Calculated properties

Ga₂AlN₃ (Cmc2₁), temperature: 300, grain: 20 | Boltzmann equation in r²SCAN | mean lattice thermal conductivity at 300 K by the Boltzmann equation in r2SCAN 118.27 W/(m K) | lattice thermal conductivity in its worst direction at 300 K by the Boltzmann equation in r2SCAN 111.56 W/(m K) | ratio of the best direction's lattice thermal conductivity to the worst's at 300 K by the Boltzmann equation in r2SCAN 1.10 | mean width of the phonons, as a share of their frequency, at 300 K by the Boltzmann equation in r2SCAN 0.33 % | share of the lattice thermal conductivity that is tunnelling between modes at 300 K by the Boltzmann equation in r2SCAN 0.11 % | mean lattice thermal conductivity in r2SCAN at 300 K in grains of 20 nm 9.94 W/(m K)